[r2SCAN meta-GGA] Ho0.7Si0.3O1.41N0.16/4H-SiC interface (remark: a learned potential made the glass): dielectric film density = 6.87 g/cm3, gate dielectric optical permittivity ε_opt = 3.48